crystal; case; functional; remark; Si 2p core-level shift relative to the same atom in the defect-free structure [eV]
SiO2 on Si(110); "Si atom (bonded to 2 H at 1.48 to 1.50 Å and 2 Si at 2.33 to 2.34 Å; bonded to the added H; 0.1 Å into the Si from the interface) at interstitial H (charge -1; 1.3 Å into the amorphous SiO2 from the interface) in a stack"; r²SCAN ΔSCF on HSE06 geometries; "atoms' shifts narrowly missed their lab check; one small model of the interface; the frozen core made Si's shifts 12% too large in test molecules"; -0.47